monoclinic ZnInGaSnN4 (space group Pm)
functional: hybrid DFT (HSE06)
remark: doubtful: it includes the strain energy of another functional's geometry
energy relative to the composition-weighted average of ZnGa2SnN4 and ZnIn2SnN4 in their Pmm2 forms: 6.703 meV per atom

orthorhombic ordered W0.125Mo0.875 (space group Cmmm)
functional: DFT (LDA)
electronic DOS in a window of about ±0.2 eV centered on the Fermi energy: 0.560 states/eV per atom